Calculated properties

r2SCAN on HSE06 geometries gives the $\mathrm{Mn_{Ga}}$-$\mathrm{F_{N}}$ complex in Ga1 N1 (charge +2, spin 2, about Cs symmetry, nucleus: Ga with 4 N at 1.94 to 1.97 Å, 3.3 Å from the atom with the most spin) (remark: the isotropic part lacks core polarization; in a test radical the isotropic part was over 25% off the all-electron value) an isotropic hyperfine parameter a(⁶⁹Ga) of 20.3 MHz and a Ga-69 dipolar hyperfine constant A$_{dip}$ (A∥ = A$_{iso}$ + 2A_dip) of 1.15 MHz.

PBEsol on HSE06 geometries predicts that Br on O's site in beta-Ga2O3 (C2/m) (charge +2, spin 1/2, on the O site with 3 Ga at a mean 1.91 Å, about C1 symmetry, nucleus: Ga with 5 O at 1.90 to 2.05 Å and 1 Br at 2.64 Å, 4.91 Å from the atom with the most spin) (remark: this charge is never the stable one; the isotropic part lacks core polarization) has an isotropic hyperfine parameter a(⁶⁹Ga) of -11.8 MHz and a Ga-69 dipolar hyperfine constant A$_{dip}$ (A∥ = A$_{iso}$ + 2A_dip) of 2.99 MHz.